Li₂Zn₂W₃O₁₂ in P1, No. 1 | r2SCAN | net magnetic moment 0.00 μB/atom
CuTiSbTe₂ in P3̄m1, No. 164 | r2SCAN+D4 | net magnetic moment 0.00 μB/atom
Ni₂V₄O₁₃ in C2/m, No. 12 | r2SCAN+U | net magnetic moment 0.00 μB/atom
SrAl₂Se₄ in Cccm, No. 66 | r2SCAN+rVV10 | shear modulus 23 GPa | Young's modulus 57 GPa
Li₂NdSb₂ in P4/nmm, No. 129 | r2SCAN | formation energy -0.86 eV/atom
antimony trioxide (Sb₂O₃) in Fd3̄m, No. 227 | r2SCAN+D4 | density 5.59 g/cm³ | energy above competing phases -37 meV/atom; vs experimental value: density 5.58 g/cm³ (senarmontite)
LaYO2I2 in Pmma | DD-r2SCANH with spin-orbit coupling | excess of the least direct gap over the band gap by DD-r2SCANH 0.00 eV
tetragonal LaOF in P4/nmm | HSE06 | calculated band gap 6.09 eV
LaCuGe in P6₃/mmc, No. 194 | r2SCAN | volume 22.0 Å³/atom
elpasolite K₂NaAlH₆ | r2SCAN | volume 13.0 Å³/atom
Cs₂TeF₆ in Fm3̄m, No. 225 | r2SCAN | formation energy -2.59 eV/atom
Hf₅TaOs₃Cu in P4/nmm, No. 129 | r2SCAN | calculated band gap 0.00 eV
RbAu3Se2 in P-3m1, element: Rb | PBEsol, harmonic | lowest optical phonon at Γ (negative if imaginary) by PBEsol 36 cm⁻¹ | highest phonon at Γ without the LO shift by PBEsol 246 cm⁻¹ | lowest phonon among the waves that double the cell (negative if imaginary) by PBEsol 21 cm⁻¹ | most imaginary phonon (negative, or 0 if there is none) by PBEsol 0 cm⁻¹ | top of the phonon spectrum by PBEsol 250 cm⁻¹ | mean phonon frequency by PBEsol 96 cm⁻¹
CuSeO4 in P4/n | r2SCAN | formation energy -0.65 eV/atom; vs experimental value: CuSeO4 (phase not stated): formation enthalpy -114.36 kcal/mol (298 K)
potassium hexachlororhenate (K₂ReCl₆) in P2₁/c, No. 14 | r2SCAN | largest altermagnetic splitting 0.02 eV | mean altermagnetic splitting 0.003 eV | lead of the best altermagnetic order over the best other 0.5 meV per magnetic atom
Cs2MgF4 in I4/mmm | HSE06 | calculated least direct gap 8.38 eV | density 4.59 g/cm³ | energy above competing phases 12 meV/atom